DFT results

Task: estimate the r2SCAN+rVV10 result for the reaction H2O(g) → OH* + H* (dissociative adsorption) at two neighbouring top atoms (bare C and bare C) on otherwise H-terminated diamond (111) surface (cell cross-section 0.88 nm² parallel to the surface) (remark: a structure isn't fully relaxed; its electronic state is in doubt).
Answer: zero-point vibrational contribution to the energy of the activated complex, relative to the separated reactants -0.02 eV, ZPE(adsorbed state before reaction) − ZPE(separated reactants) 0.05 eV and ZPE(product) − ZPE(separated reactants) 0.20 eV

Task: estimate the r2SCAN+rVV10 result for the reaction O-H* + Co(iPr-amd)2 → O-Co(iPr-amd)* + HiPr-amd (first ligand exchange; iPr-amd = N,N'-diisopropylacetamidinato) on α-cristobalite SiO2(101) with 4.9 single silanols per nm² (1.63 nm² cell).
Answer: zero-point vibrational contribution to the energy of the activated complex, relative to the separated reactants -0.02 eV and ZPE(separated products) − ZPE(separated reactants) 0.04 eV

Q: What does r2SCAN+rVV10 give for the reaction S-S + CH3OH → S-OCH3 + H-S of one molecule with one S-S bond in a-GeS$_2$ (one bond, 2.06 Å, low-TS site, attacked S: 1 S, 1 Ge, leaving S: 1 S, 1 Ge, at 100° to the bond) (remark: a learned potential made the glass; other bonds change too; the highest of 2 saddles; a higher saddle may lie on the way)?
A: The ZPE of the transition state minus that of the free gas and the empty glass is -0.06 eV.

Q: What does r2SCAN+rVV10 give for the reaction Si-O + HCl → Si-Cl + H-O of one molecule with one Si-O bond in BPSG with an atomic ratio B:P:Si = 3:2:14 (modeled as Si$_{28}$B$_6$P$_4$O$_{75}$) (at one 1.6 Å bond selected for low product energy, attacked Si coordinated by 4 O, leaving O by 1 B and 1 Si, Si–O–B angle 140°) (remark: the glass is a bond-switching model; rough, as the saddle's unstable mode wasn't resolved)?
A: The ZPE of the transition state minus that of the free gas and the empty glass is 0.11 eV.

Q: What does r2SCAN+rVV10 give for the etch step (*Ge)2GeI2 + I(g) → (*Ge)GeI3 + *Ge• (I• breaking the Ge-Ge back bond; once the site has reacted with 1 HI) on Ge(111):H with one H per top Ge (simulation cell with a 1.25 nm² cross-section parallel to the surface) (remark: its electronic state is in doubt; without the halogen atom's spin-orbit coupling)?
A: The zero-point contribution to the energy of the transition state above the separated reactants is -0.01 eV and the ZPVE correction to ΔE$_{rxn}$ (product relative to separated reactants) is -0.01 eV.

Q: What does r2SCAN+rVV10 give for the ligand transfer O* + SOF2 → O-SOF* + F*, which hands F to a top In atom (originally bonded to 5 O) on clean In$_2$O$_3$(111) surface of the bixbyite phase (simulation cell with a 1.78 nm² cross-section parallel to the surface)?
A: The zero-point contribution to the energy of the transition state above the separated reactants is 0.01 eV and the ZPVE correction to ΔE$_{rxn}$ (product relative to separated reactants) is 0.04 eV.

Task: estimate the r2SCAN+rVV10 result for the reaction Si-C + HCl → Si-Cl + H-C of one molecule with one Si-C bond in amorphous SiOCN (hydrogen content 11 at.%, cell composition Si$_{40}$O$_{40}$N$_{18}$C$_{10}$H$_{14}$) (single Si–C bond (2.03 Å) selected for a low-lying transition state, with the Si under attack coordinated by 1 O + 1 N + 2 C and the leaving C coordinated by 4 Si, angles to the bond 99°, 115° and 116°) (remark: the glass is a bond-switching model; the highest of 2 saddles).
Answer: ZPE of the transition state minus that of the free gas and the empty glass -0.02 eV

Q: What does r2SCAN+rVV10 give for the reaction Ge-Se + H2O → Ge-OH + H-Se of one molecule with one Ge-Se bond in a-GeSe$_2$ (one scissile bond of 2.41 Å selected for a low-lying transition state, with 4 Se around the target Ge and 2 Ge around the leaving Se, whose other bond is at 108° to it) (remark: a learned potential made the glass; the highest of 2 saddles)?
A: The ZPE of the transition state minus that of the free gas and the empty glass is 0.07 eV.

Q: What does r2SCAN+rVV10 give for the reaction Al-O + H2 → Al-H + H-O of one molecule with one Al-O bond in a-LaAlO$_3$ (at one 1.76 Å bond of the attacked AlO4 unit, selected for low transition-state energy, the leaving O bound to 1 Al and 3 La at 84°, 123° and 131° from the bond) (remark: a learned potential made the glass; other bonds change too; the attacked bond doesn't fully break; a higher saddle may lie on the way)?
A: The ZPE of the transition state minus that of the free gas and the empty glass is 0.09 eV.

Q: What does r2SCAN+rVV10 give for the reaction Ge-O + CH3OH → Ge-OCH3 + H-O of one molecule with one Ge-O bond in a-GeO$_2$ (one scissile bond of 1.77 Å selected for a low-lying transition state, with 4 O around the target Ge and 2 Ge around the leaving O, whose other bond is at 124° to it) (remark: a learned potential made the glass)?
A: The ZPE of the transition state minus that of the free gas and the empty glass is -0.05 eV and the zero-point contribution to the energy of reaction (referenced to the isolated molecule and pristine glass) is 0.05 eV.

Task: estimate the r2SCAN+rVV10 result for the reaction Si-O + H2S → Si-SH + H-O of one molecule with one Si-O bond in porous organosilicate glass (SiCOH) with two methyl groups to three Si (modelled as Si27C18O45H54) (at one 1.62 Å bond picked as typical, with the attacked Si bonded to 3 O and 1 C, and the leaving O to 2 Si at an angle of 141° to the bond) (remark: the glass is a bond-switching model; rough, as the saddle's unstable mode wasn't resolved).
Answer: ZPE of the transition state minus that of the free gas and the empty glass 0.08 eV

Q: What does r2SCAN+rVV10 give for the reaction Si-C + H2 → Si-H + H-C of one molecule with one Si-C bond in non-crystalline SiCN hydrogenated to 21 at.% H (cell formula Si$_{46}$N$_{32}$C$_{26}$H$_{28}$) (local geometry of one 2.03 Å bond selected for an energetically low transition state: target Si linked to 2 N and 2 C, outgoing C to 4 Si with back bonds at 112°, 121° and 131° to the reacting bond) (remark: the glass is a bond-switching model; other bonds change too; this glass's gap and easiest reactions may be those of defects)?
A: The ZPE of the transition state minus that of the free gas and the empty glass is 0.11 eV.